DFT results

Task: estimate the ωB97M-V//r2SCAN+rVV10 result for the reaction Si2Cl6(g) → SiCl3* + SiCl3* (dissociative adsorption) at two neighbouring rebonded atoms at a step's foot (bare Si and bare Si) on otherwise H-terminated Si(001)-(2×1) with rebonded SB steps (lateral cell area of 4.73 nm²) (remark: not checked against measurements).
Answer: precursor-state adsorption energy before reaction (negative = bound) -1.81 eV and reaction energy ΔE, separated reactants → product -3.69 eV

Task: estimate the HSE06-D3(BJ)//r2SCAN+rVV10 result for the etch step (*N)SiF3 + CHF3(g) → *N(CHF2) + SiF4(g) (CHF3 breaking the last Si-N back bond; once the site has reacted with 2 HF) on a-Si₃N₄ (4.3 F nm⁻², 4.3 NH nm⁻²) (Si site with initial Si-F bond lengths of 1.57, 1.58 and 1.58 Å and Si-N of 1.67 Å, cleavage of the 1.67 Å bond, 1.16 nm² surface cell) (remark: not checked against measurements; one patch of a glass that a learned potential made; one site of one small amorphous model; the surface is metastable, as it has a lower form).
Answer: adsorption energy of the pre-reaction complex (negative if exothermic) -0.34 eV

Q: What does HSE06-D3(BJ)//r2SCAN+rVV10 give for the reaction In(CH3)3(g) → In(CH3)2* + CH3* (dissociative adsorption; In(CH3)2 goes to the As atom and CH3 to the Ga atom) at two top atoms that face each other across a trough (bare Ga and bare As) on clean GaAs(110) (1.35 nm² cell) (remark: not checked against measurements)?
A: The precursor-state adsorption energy before reaction (negative = bound) is -1.32 eV and the reaction energy ΔE, separated reactants → product is -1.65 eV.

Task: estimate the RPBE//r2SCAN+rVV10 result for the reaction O-GaEt(OH)* + H2O → O-Ga(OH)2* + C2H6 (co-reactant's ligand exchange; following O-H* + GaEt3 → O-GaEt2* + C2H6 and then O-GaEt2* + H2O → O-GaEt(OH)* + C2H6; the grafted Ga is bonded to one O and one OH of the surface) on α-cristobalite SiO2(101) with 4.9 single silanols per nm² (1.63 nm² cell) (remark: not checked against measurements; includes a rearrangement of the surface).
Answer: energy of adsorption of the unreacted species (exothermic taken as negative) -0.68 eV

Q: What does HSE06-D3(BJ)//r2SCAN+rVV10 give for the etch step Cl2(g) → Cl (on a further Ge) + Cl (on a further Ge), with the surface's Ge-Ge and Ge-Ge parted, and Ge-F formed (the first reaction of Cl2 near the Ge-Ge back bond of (*Ge)GeF3; once the site has reacted with 2 F2) on Ge(111) covered by 1 ML F (one per top Ge atom) (A = 1.25 nm² per surface cell) (remark: not checked against measurements; an adsorbed atom starts beneath the surface)?
A: The adsorption energy of the unreacted molecule (negative = exothermic) is -0.16 eV.

Q: What does RPBE//r2SCAN+rVV10 give for the reaction NH3(g) + H* → NH2* + H2(g) (exchange with a surface group; the molecule's H atom bonds to the surface group's H atom, and the rest of the molecule stays on the surface) at a surface In atom on otherwise clean InN(101̄0) surface (lateral cell area of 1.61 nm²) (remark: not checked against measurements)?
A: The precursor-state adsorption energy before reaction (negative = bound) is -0.94 eV, the energy of the separated products relative to the separated reactants is -0.06 eV, the reaction energy excluding product desorption (separated reactants to adsorbed products) is -0.01 eV and the ΔE_des of the gaseous product is -0.05 eV.

Q: What does ωB97M-V//r2SCAN+rVV10 give for the ligand transfer F* + AlCl(CH3)2 → CH3* + AlFCl(CH3), which hands CH3 to a top Al atom (originally bonded to 2 O and 2 F; already with 2 CH3 in place of as many F) on fluorinated (0001)-oriented alpha-phase Al₂O₃, fluorine areal density 10.2×10¹⁴ cm⁻² (A = 1.37 nm² per surface cell) (remark: not checked against measurements; the starting surface has a lower form)?
A: The adsorption energy of the unreacted molecule (negative = exothermic) is -1.57 eV and the E(adsorbed products) − E(separated reactants) is 0.66 eV.

Task: estimate the r2SCAN+rVV10 result for the reaction GaCl3(g) → GaCl2* + Cl* (dissociative adsorption; GaCl2 goes to the As atom and Cl to the In atom) at a threefold atom at the trench's edge and the dimer atom that it bears (bare In and bare As) on clean InAs(001)-β2(2×4) (2.96 nm² cell) (remark: not checked against measurements).
Answer: precursor-state adsorption energy before reaction (negative = bound) -1.76 eV and reaction energy ΔE, separated reactants → product -1.16 eV

Task: estimate the HSE06-D3(BJ)//r2SCAN+rVV10 result for the ligand transfer F* + AlCl(CH3)2 → CH3* + AlFCl(CH3), which hands CH3 to a top Y atom (originally bonded to 3 O and 3 F) on surface-fluorinated bixbyite Y₂O₃(111) (F coverage: 3.1 atoms/nm²) (A = 1.94 nm² per surface cell) (remark: not checked against measurements; the reagent may bind far more strongly at the surface's O).
Answer: adsorption energy of the unreacted molecule (negative = exothermic) -2.51 eV

Q: What does r2SCAN+rVV10 give for the reaction N2H4 → NHNH2* + H* (dissociative adsorption) on bare InP(110) (1.47 nm² cell) (remark: not checked against measurements)?
A: The precursor-state adsorption energy before reaction (negative = bound) is -1.36 eV, the reaction energy ΔE, separated reactants → product is -0.70 eV and the reaction energy ΔE, separated reactants → product, at the most favorable site found is -0.81 eV.

Q: What does ωB97M-V//r2SCAN+rVV10 give for the etch step *Ta + *OH + HCl(g) → *Ta-Cl + H2O(g) (HCl turning OH into H2O) on amorphous Ta2O5 with 4.7 OH per nm² (1.27 nm² cell) (remark: not checked against measurements; one patch of a glass that a learned potential made; the surface is metastable, as it has a lower form)?
A: The adsorption energy of the unreacted molecule (negative = exothermic) is -0.41 eV, the ΔE (separated reactants → separated products) is 0.81 eV, the energy of reaction at the most favorable site found, from isolated reactants to desorbed products is -0.45 eV and the E(adsorbed products) − E(separated reactants) is -0.50 eV.

Q: What does r2SCAN+rVV10 give for the reaction N2H4 → NH2* + NH2* (dissociative adsorption) on bare Re(0001) surface (lateral cell area of 1.05 nm²) (remark: not checked against measurements)?
A: The precursor-state adsorption energy before reaction (negative = bound) is -1.73 eV and the reaction energy ΔE, separated reactants → product is -3.82 eV.